Within PBEsol, Hg5SSeTe3 (space group R3m) (+2% [0001] uniaxial strain) (remark: without LO-TO splitting) is found to have a top optical phonon of 238 cm⁻¹.